First-principles data

r²SCAN gives substitutional Cl on Si sites at the WSi$_2$(110)/TiN(111) interface (tetragonal WSi$_2$, N-terminated TiN) (A = 0.71 nm² per solute, coincidence lattice of 4:9 surface meshes, azimuthal rotation 0.2°, TiN strained by 1.2% and 0.4%) (remark: not checked against measurements; an idealized interface, with no sites tried inside the TiN) a free-surface segregation energy from a substitutional site in bulk WSi2 (negative if bound) (solute on the TiN fracture surface) of -4.26 eV.